| Formula | System | Functional | Minimum bond length from adsorbed-species silicon to surface iridium [Å] | Minimum bond length from adsorbed-species hydrogen to surface iridium [Å] | Length of the longest Si-H bond within the adsorbed species [Å] |
|---|---|---|---|---|---|
| SiH3 adsorbate on the Si-terminated (011) surface of IrSi (axis setting b < a < c) precovered with 8.9 Cl atoms per nm² | slab cell with a surface area of 1.57 nm² | rev-vdW-DF2 | 2.37 | 1.67 | 1.90 |